First-principles data

crystal & system & functional & remark & ¹⁷O quadrupolar coupling constant C_Q [MHz] \\
\hline
InGaZnO₄ with an amorphous structure & O atom (bonded to 2 In and 1 Ga; 2.70 Å from the defect) at interstitial H (charge +1; as a hydroxyl; nearest metals Zn at 2.3 Å, Zn at 2.4 Å, Zn at 2.5 Å, In at 2.5 Å and In at 2.7 Å) & LAK on r2SCAN geometries & such values missed their lab check; a learned potential made the glass & -4.00 \\